Calculated properties

We ran TASK on an O vacancy with added N near the interface of amorphous Al2O3 on amorphous InGa3Zn2O8 (1.2 Å into the amorphous Al2O3 from interface 1) (remark: one site in one model; the glass itself may hold the carrier; the same calculation in HSE06 missed its lab check) and found that its Et − Ev (+2/+1), a-InGa3Zn2O8 is 0.55 eV, its Et − Ev (+1/0), a-InGa3Zn2O8 is 0.62 eV and its Et − Ev (0/-1), a-InGa3Zn2O8 is 0.99 eV.